{"formula": "cubic ZrO₂(111)/1L-WS₂", "xc": "r²SCAN+rVV10", "remark": "this method missed its lab check", "out-of-plane ε_∞ of the film": 5.34}
{"formula": "orthorhombic LaScO₃(111)/β-Mo₂N(101), which rearranged", "xc": "r²SCAN+rVV10", "remark": "this method missed its lab check", "out-of-plane ε_∞ of the film": 4.67}
{"formula": "cubic ZrO₂(110) (distorted by relaxation)/fcc Ag(110)", "xc": "r²SCAN+rVV10", "remark": "this method missed its lab check", "out-of-plane ε_∞ of the film": 5.02}
{"formula": "perovskite YScO₃(110)/hexagonal MoN(112̄0)", "xc": "r²SCAN+rVV10", "remark": "this method missed its lab check", "out-of-plane ε_∞ of the film": 4.36}
{"formula": "P41212 SiO2(100) on P63/mmc Ru(10-11)", "xc": "r²SCAN+rVV10", "remark": "this method missed its lab check", "out-of-plane ε_∞ of the film": 2.27}
{"formula": "Pnma CaZrO3(010) on Fm-3m Pt(100)", "xc": "r²SCAN+rVV10", "remark": "this method missed its lab check", "out-of-plane ε_∞ of the film": 4.23}
{"formula": "Pbam PbZrO3(001), distorted by relaxation, on P63mc MoN(10-10)", "xc": "r²SCAN+rVV10", "remark": "this method missed its lab check", "out-of-plane ε_∞ of the film": 5.75}
{"formula": "P21/c HfO2(10-1) on Fm-3m Ir(100)", "xc": "r²SCAN+rVV10", "remark": "this method missed its lab check", "out-of-plane ε_∞ of the film": 4.43}
{"formula": "cubic LaAlO₃(110) (distorted by relaxation)/bcc Mo(110)", "xc": "r²SCAN+rVV10", "remark": "this method missed its lab check", "out-of-plane ε_∞ of the film": 4.45}
{"formula": "tetragonal LaOF(001)/δ-NbN(100)", "xc": "r²SCAN+rVV10", "remark": "this method missed its lab check", "out-of-plane ε_∞ of the film": 3.15}
{"formula": "tetragonal ZrO₂(001)/hexagonal MoN(101̄0)", "xc": "r²SCAN+rVV10", "remark": "this method missed its lab check", "out-of-plane ε_∞ of the film": 4.74}
{"formula": "monoclinic HfZrO₄(001)/δ-NbN(100)", "xc": "r²SCAN+rVV10", "remark": "this method missed its lab check", "out-of-plane ε_∞ of the film": 4.79}
{"formula": "ferroelectric orthorhombic HfO₂(110)/fcc Pd(111)", "xc": "r²SCAN+rVV10", "remark": "this method missed its lab check", "out-of-plane ε_∞ of the film": 4.78}
{"formula": "tetragonal HfO₂(101)/hexagonal Co(0001)", "xc": "r²SCAN+rVV10", "remark": "this method missed its lab check", "out-of-plane ε_∞ of the film": 4.77}
{"formula": "cubic ZrO₂(111)/1L-MoTe₂", "xc": "r²SCAN+rVV10", "remark": "this method missed its lab check", "out-of-plane ε_∞ of the film": 5.34}
{"formula": "trigonal Ca(OH)₂(0001)/hexagonal Ru(0001)", "xc": "r²SCAN+rVV10", "remark": "this method missed its lab check", "out-of-plane ε_∞ of the film": 2.49}
{"formula": "rhombohedral YOF(011̄2)/hexagonal WN(0001)", "xc": "r²SCAN+rVV10", "remark": "this method missed its lab check", "out-of-plane ε_∞ of the film": 3.31}
{"formula": "cubic SrF₂(111)/1L-SnS₂", "xc": "r²SCAN+rVV10", "remark": "this method missed its lab check", "out-of-plane ε_∞ of the film": 2.18}
{"formula": "cubic La₂Hf₂O₇(110)/fcc Au(111)", "xc": "r²SCAN+rVV10", "remark": "this method missed its lab check", "out-of-plane ε_∞ of the film": 4.33}
{"formula": "tetragonal MgF₂(100)/bcc Ta(100)", "xc": "r²SCAN+rVV10", "remark": "this method missed its lab check", "out-of-plane ε_∞ of the film": 1.96}
{"formula": "SiO₂(001) (P4₁2₁2)/fcc Ni(100)", "xc": "r²SCAN+rVV10", "remark": "this method missed its lab check", "out-of-plane ε_∞ of the film": 2.25}
{"formula": "P4/nmm LaOCl(001) on P63/mmc Ti(10-10)", "xc": "r²SCAN+rVV10", "remark": "this method missed its lab check", "out-of-plane ε_∞ of the film": 3.95}
{"formula": "hexagonal Si₃N₄(0001)/cubic CoSi₂(111)", "xc": "r²SCAN+rVV10", "remark": "this method missed its lab check", "out-of-plane ε_∞ of the film": 4.10}
{"formula": "SiO₂(100) (I4̄2d)/cubic Fe(110)", "xc": "r²SCAN+rVV10", "remark": "this method missed its lab check", "out-of-plane ε_∞ of the film": 2.20}
{"formula": "tetragonal ZrO₂(101)/1L-HfS₂", "xc": "r²SCAN+rVV10", "remark": "this method missed its lab check", "out-of-plane ε_∞ of the film": 5.11}
{"formula": "cubic BaF₂(111)/cubic TaC(100)", "xc": "r²SCAN+rVV10", "remark": "this method missed its lab check", "out-of-plane ε_∞ of the film": 2.30}
{"formula": "trigonal La₂O₃(0001)/fcc Al(100)", "xc": "r²SCAN+rVV10", "remark": "this method missed its lab check", "out-of-plane ε_∞ of the film": 4.42}
{"formula": "c-BN(110)/fcc Pd(100)", "xc": "r²SCAN+rVV10", "remark": "this method missed its lab check", "out-of-plane ε_∞ of the film": 4.48}
{"formula": "trigonal Si₃N₄(101̄0)/cubic Fe(110)", "xc": "r²SCAN+rVV10", "remark": "this method missed its lab check", "out-of-plane ε_∞ of the film": 4.07}
{"formula": "Cmc21 Si2N2O(010) on P63/mmc Ti(10-10)", "xc": "r²SCAN+rVV10", "remark": "this method missed its lab check", "out-of-plane ε_∞ of the film": 3.27}
{"formula": "ferroelectric orthorhombic HfO₂(100)/fcc Cu(100)", "xc": "r²SCAN+rVV10", "remark": "this method missed its lab check", "out-of-plane ε_∞ of the film": 4.63}
{"formula": "monoclinic La₂Si₂O₇(001)/hexagonal WN(101̄0)", "xc": "r²SCAN+rVV10", "remark": "this method missed its lab check", "out-of-plane ε_∞ of the film": 3.27}